DFT results

crystal & space group & theory & remark & formation energy from the elements [eV atom⁻¹] & expt. \\
\hline
tetragonal ordered KCsS0.5Se0.5 & P4mm & r2SCAN & - & -1.12 & - \\
rhombohedral ordered Mg0.25Cd0.75Se0.25Te0.75 & R3m & PET-MAD-S 1.6 (machine-learned potential) & - & -0.77 & - \\
tetragonal YBiO2I2 & P4mm & r2SCAN+rVV10 & - & -2.22 & - \\
In4SnO8 & C2/m & SevenNet-l3i5 (machine-learned potential) & - & -1.53 & - \\
HfIrPtAu & Pmmm & HSE06 & - & -0.84 & - \\
cubic Hf3Sb & Pm-3n & AM05 & - & -0.32 & - \\
tetragonal CaRuRhAs2 & I-4m2 & HSE06 & - & -0.89 & - \\
tetragonal Zr2RuIn & P4/mmm & PET-OMat-S (machine-learned potential) & - & -0.42 & - \\
MgCd2Sn & P4/mmm & BEEF-vdW & - & -0.03 & - \\
cubic MgRuAgSi & F-43m & SCAN & - & -0.05 & - \\
tetragonal BaCoPtP2 & I-4m2 & r2SCAN+rVV10 & - & -0.86 & - \\
orthorhombic TaNbPt3 & Cmcm & HSE06 & - & -0.74 & - \\
Ta2Al & P-62m & PET-MAD-S 1.6 (machine-learned potential) & - & -0.03 & Ta2Al (P42/mnm): formation enthalpy -34.2 kJ/mol (298 K, Knudsen effusion mass spectrometry) \\
rhombohedral ordered ScAsS0.5Te2.5 & R3m & BEEF-vdW & - & -0.69 & - \\
Hg2Zn2TeS3 & Cm & r2SCAN+D4 & - & -0.53 & - \\
Al3PAsSb & C222 & r2SCAN & - & -0.49 & - \\
SrPbCdO2Cl2 & Cm & SCAN+rVV10 & - & -1.95 & - \\
orthorhombic ordered GaP0.2As0.2Sb0.6 & Imm2 & N12 & doubtful: it includes the strain energy of another functional's geometry & -0.19 & - \\
cubic Hf2Rh6C & Fm-3m & vdW-DF-cx & doubtful: it includes the strain energy of another functional's geometry & -0.76 & - \\
rhombohedral ordered MoGe0.5Sn0.5 & R-3m & PET-OMat-S (machine-learned potential) & - & 0.75 & - \\
Cs2GeF2Cl4 & I4/mmm & r2SCAN+D3(BJ)-ATM & - & -2.13 & - \\
orthorhombic ScHf3Ti2 & Amm2 & PBEsol & - & 0.03 & - \\
In2Ga3Al2P7 & R3m & PBEsol & - & -0.37 & - \\
trigonal WCdInF6 & P312 & vdW-DF-cx & doubtful: the cells may be in different spin or electronic states, so their differences needn't come from the stated change & -2.03 & - \\